Simulation summary

Calculations on a surface Ru atom (bonded to O and 9 Ru, and to N of the adsorbate; 1.0 Å below the adsorbate-free surface's top heavy atom; one of 2 alike) beside the adsorbed product of the step Hf(NMe2)4 → Hf(NMe2)3* + NMe2* on Ru(0001) with one hcp-bound O atom per four top-layer Ru atoms (2×2 periodicity) (coverage 0.99 per nm²) with r2SCAN on r2SCAN+rVV10 geometries (remark: the product may have lower forms) yield a Bader charge of Ru (ground state) of 0.34 e, a Bader charge of Ru (with the core hole, counting its charge) of 0.04 e and a range of the initial-state Ru 3d5/2 shifts over the like atoms (highest less lowest) of 0.08 eV. Calculations on a surface Ru atom (bonded to 6 Al and 4 Ru, and to O and Ru of the adsorbate; 0.1 Å below the adsorbate-free surface's top heavy atom; one of 2 alike) beside reacted RuO4 (split into O2Ru (on Al and Ru) and 2 × O (on Al and Ru)) on clean (110)-oriented RuAl surface (coverage 1.00 per nm²) with r2SCAN on r2SCAN+rVV10 geometries (remark: other products may be lower) yield a Bader charge of Ru (ground state) of -1.37 e, a Bader charge of Ru (with the core hole, counting its charge) of -1.35 e and a range of the initial-state Ru 3d5/2 shifts over the like atoms (highest less lowest) of 0.18 eV.